DFT results

| formula | functional | shortest bond from adsorbate Al to surface Ta [Å] | shortest bond from adsorbate Al to surface Al [Å] | shortest bond from adsorbate F to surface Al [Å] | Al-F bond length within the adsorbate [Å] | Al-I bond length within the adsorbate [Å] |
|---|---|---|---|---|---|---|
| AlF2I adsorbed on Al-terminated Al3Ta(110) | rev-vdW-DF2 | 2.71 | 2.81 | 1.93 | 1.83 | 2.55 |